First-principles data

[r²SCAN] cubic NbRhCu4 [F-43m, cubic]: formation energy = -0.1 eV/atom